reaction Ru(C6H6)(tmm)(g) + 11/2 O2(g) → Ru(s) + C6H6(g) + 4 CO2(g) + 3 H2O(g), tmm: trimethylenemethane / rev-vdW-DF2 (remark: this method missed its lab check, putting depositions too far uphill) / reaction energy (electronic): -24.64 eV / reaction free energy ΔG(T = 200 °C, p_i = 1 bar for each gas): -25.40 eV / reaction free energy ΔG(T = 300 °C, p_i = 1 bar for each gas): -25.59 eV / reaction free energy ΔG(T = 400 °C, p_i = 1 bar for each gas): -25.78 eV